First-principles data

Task: estimate the DFT (r2SCAN) result for hexagonal LaMn$_6$Sn$_4$Ge$_2$ (P6/mmm) (remark: doubtful; without LO-TO splitting).
Answer: top zone-centre optical mode 248 cm^-1

Q: What does PET-OMat-S (machine-learned potential) give for tetragonal MgHg$_2$Zn$_2$Te$_5$ (I$\bar{4}$m2) (remark: without LO-TO splitting)?
A: The top zone-centre optical mode is 267 cm^-1.

Task: estimate the DFT-PBEsol result for tetragonal Ag$_5$Al$_2$ (I4/mmm) (remark: without LO-TO splitting).
Answer: top zone-centre optical mode 247 cm^-1

Q: What does PET-OMAD-S (machine-learned potential) give for tetragonal CuHg$_2$BS$_4$ (I$\bar{4}$) (remark: without LO-TO splitting)?
A: The top zone-centre optical mode is 610 cm^-1.